MnCo2Ir (space group P4/mmm) / r²SCAN / enthalpy of formation -0.09 eV per atom